DFT results

formula, case, functional, remark, result
a-SiO2 with an OH site density of 4.1 sites/nm², "reaction O-H* + MoO2Cl2 → O-MoO2Cl* + HCl at a full inhibitor layer of HCOOH (bound by HCOOH + OH* → CHO2* + H2O; 4.1 per nm²), less one molecule per cell,, 1.45 nm² supercell, gas pressure 10 Pa", transition-state theory on optB88-vdW//r2SCAN+rVV10, not checked against measurements; one patch of a glass that a learned potential made; the slab has a lower form; with estimated vibrations, "common logarithm of the net per-site reaction rate in s⁻¹ at 250 °C, competition from other reactions ignored -3.4; common logarithm of the net per-site reaction rate in s⁻¹ at 400 °C, competition from other reactions ignored -2.8; common logarithm of the net per-site reaction rate in s⁻¹ at 550 °C, competition from other reactions ignored -2.4"
aqueous-phase scission of the titanium–oxygen bond in Ti(OH)3-OTi(OH)3 (a molecular model for TiO2) by the F⁻ ion, "alternative path (not the lowest found) with the incoming ligand adding to the metal first, 3 extra explicit waters, 1 M etchant", r2SCAN-D4/SMD//B3LYP-D4, "this method missed its lab check; the metal has fewer neighbors than in many solids, so may react far more easily than its film; the metal may hold too few waters; ωB97M-V's barriers on metals are below measured ones; forms with a further bridge, which can be much lower, were left out", Gibbs energy of activation at 25 °C taken as the largest increase from the reactants or any preceding minimum 46.8 kJ mol⁻¹
aqueous cleavage of the Y-O bond of Y(OH)2(H2O)-OSi(OH)3 (a cluster model of a silicate of Y) by acid hydrolysis with H3O⁺, "3 more waters included explicitly, 1 mol dm⁻³ etchant, proceeds by hydrolysis", ωB97M-V/SMD//B3LYP-D4, "this method missed its lab check; includes the metal's uptake of water; the metal may hold too few waters; forms with a further bridge, which can be much lower, were left out", "reactant-complex free energy at 25 °C, referenced to the free reactants -92.4 kJ mol⁻¹; activation free energy ΔG‡ for breaking the Y-O bond at 25 °C (referenced to infinitely separated reactants) -53.6 kJ mol⁻¹; product-complex free energy at 25 °C, referenced to the free reactants -65.9 kJ mol⁻¹"
bare W(110) surface, "reaction HfCp(NMe2)3 → C11H22HfN3* + H* (by C-H scission; HfCp(NMe2)3 = (cyclopentadienyl)tris(dimethylamido)hafnium) at a full inhibitor layer of trichloro(propyl)silane (bound by Si(nPr)Cl3 → SiC3H7* + 3 Cl*; 1.3 per nm²), less one molecule per cell,, 1.48 nm² supercell, gas pressure 10 Pa", transition-state theory on optB88-vdW//r2SCAN+rVV10, "not checked against measurements; an unconfirmed saddle; the inhibitors move aside, over an unknown barrier; with estimated vibrations", "Arrhenius activation energy at 250 °C, relative to the adsorbed state 0.34 eV; log10[k(250 °C)/s⁻¹] for the adsorbed precursor state reacting 9.8; log10 of the reverse rate constant in s⁻¹ at 250 °C 1.7; log10 of the reaction probability at 250 °C 0.0"